With r²SCAN, we obtain for WTa2Ru5 (space group Fmm2) an enthalpy of formation of -0.14 eV per atom.

Calculations on HfTeSe (space group C2/m) with rVV10 yield a lowest zone-centre optic mode frequency (negative when imaginary) of 52.32 1/cm.

Calculations on Sc2ZnO4 (space group R3m) (external pressure of 8 GPa) with r²SCAN (remark: without LO-TO splitting) yield a maximum zone-center phonon frequency (no LO-TO splitting) of 706 1/cm.

Calculations on TiAuAl (space group P-62m) with MACE-MPA-0 (machine-learned potential) yield a lowest zone-centre optic mode frequency (negative when imaginary) of 72.59 1/cm.

Calculations on Zn2ZrO4 (space group Imma) with r²SCAN yield an enthalpy of formation of -2.43 eV per atom.

With GGA-PBEsol, we obtain for SrSnF6 (space group R-3) a lowest zone-centre optic mode frequency (negative when imaginary) of 32.32 1/cm, an average electronic part of the relative permittivity of 1.899, a directionally averaged long-wavelength refractive index of 1.378 and a ne − no of 0.001.

Calculations on YInSSe (space group R3m) with GGA-PBEsol yield a ρ of 5.003 g/cm^3, a ⟨dNN⟩ of 2.838 Å, a unit-cell parameter a of 3.990 Å, a c of 22.73 Å and an average nearest-neighbor distance at the 6-coordinate Y site of 2.785 Å.

With HSE, we obtain for Au2CaSnSe2Te2 (space group C2) (remark: doubtful: the cells may differ in a second way, such as a distortion that only some of them made, so their differences needn't come from the stated change) a theoretical VBM–CBM gap of 2.00 eV.

With rVV10, we obtain for Zr4P2Se3S (space group Pm) a bulk modulus B0 of 51 GPa.

With PET-MAD-S 1.6 (machine-learned potential), we obtain for Ga2Se2S (space group Cm) a transverse acoustic velocity vT in polycrystalline form of 1.958 km s⁻¹ and a θD^el of 217.0 K.

With r²SCAN, we obtain for TiPdCuGa (space group F-43m) an enthalpy of formation of -0.49 eV per atom.

Calculations on In4HgSeTe2 (space group P2/m) (external pressure of 2 GPa) with r²SCAN yield a theoretical VBM–CBM gap of 0.00 eV.